First-principles data

Crystal & Case & Functional & Remark & Result \\
\hline
W(110) (clean surface) & tetrakis(dimethylamido)hafnium adsorbed on a full inhibitor layer of diethyl disulfide (bound by Et2S2 → 2 C2H5S*; 2.7 per nm²), 1.48 nm² cell & r2SCAN+rVV10 & - & d_min(Hf_molecule–H_inhibitor) 3.33 Å; z-position of the precursor Hf relative to the top heavy atom of the undisturbed layer 3.1 Å; Q_Bader(adsorbate) 0.02 e \\
hydroxylated monoclinic HfO2(-111), with 2.3 terminal OH and 2.3 bridging OH per nm² & reaction Ru(dmbd)(CO)3 → Ru(dmbd)(CO)2* + CO (Ru(dmbd)(CO)3 = tricarbonyl(2,3-dimethylbutadiene)ruthenium), 1.31 nm² cell, gas at 10 Pa & transition-state theory on ωB97M-V//r2SCAN+rVV10 & r2SCAN+rVV10 missed its lab check on sticking probabilities; with estimated vibrations & log10(net TOF / s⁻¹) at 150 °C, without competing reactions -6.2; log10(net TOF / s⁻¹) at 250 °C, without competing reactions -5.3; log10(net TOF / s⁻¹) at 350 °C, without competing reactions -4.6; log10(net TOF / s⁻¹) at 450 °C, without competing reactions -4.2 \\
TiN(111), with a full layer of O in the places of the next N, and H on one O in three, carrying the product of O-H* + WCl5 → O-WCl4* + HCl & H2 adsorbed, 0.93 nm² cell & r2SCAN+rVV10 & the precursor's own reaction is doubtful & dipole moment change per cell upon adsorption (positive end outward = positive) 0.18 e Å; adsorption-induced work function change -0.36 eV; ZPE correction to E_ads 0.15 eV; harmonic ΔS of adsorption at 250 °C and 1 bar -116 J/(mol K) \\
bare Ru(0001) & bis(ethylcyclopentadienyl)ruthenium adsorbed on a full inhibitor layer of phenylphosphonic acid (bound by PhPO3H2 → PC6H6O3* + ½ H2; 1.9 per nm²), 1.57 nm² cell & r2SCAN+rVV10 & - & d_min(Ru_molecule–H_inhibitor) 2.49 Å; z-position of the precursor Ru relative to the top heavy atom of the undisturbed layer 2.1 Å; Q_Bader(adsorbate) 0.13 e \\
SiO2(101) (α-cristobalite, 4.9 single SiOH/nm²) & tetrakis(ethylmethylamido)hafnium adsorbed, 1.63 nm² cell & HSE06-D3(BJ)//r2SCAN+rVV10 & not checked against measurements & adsorption energy of the intact molecule, negative when bound -1.25 eV \\
bare Cu(111) & RuO4 adsorbed on a full inhibitor layer of 1-octanethiol (bound by OctSH → C8H17S* + ½ H2; 6.1 per nm²), 1.48 nm² cell & rev-vdW-DF2//r2SCAN+rVV10 & not checked against measurements & adsorption energy of the intact molecule, negative when bound -0.65 eV \\
non-crystalline Si3N4 with 4.3 surface NH2 and 4.3 surface NH per square nanometer & bis(acetylacetonato)dicarbonylruthenium adsorbed, 2.33 nm² cell, gas at 10 Pa & transition-state theory on rev-vdW-DF2//r2SCAN+rVV10 & not checked against measurements; one patch of a glass that a learned potential made; the slab has a lower form & log10 θeq of the intact molecule at 250 °C, neglecting reactions -8.2 \\